Calculated properties

Calculations on Ca on Sn's site in rutile SnO2 (space group P42/mnm) (charge 0, spin 1, about C2v symmetry, nucleus: Sn with 6 O at 2.00 to 2.09 Å, 3.67 Å from the atom with the most spin, mean of 4 alike) with DD-PBE0 on HSE06 geometries (remark: the isotropic part lacks core polarization) yield an a_iso(¹¹⁹Sn) of 7.66 MHz and an anisotropic ¹¹⁹Sn hyperfine coupling constant b (A∥ = a + 2b) of -0.53 MHz.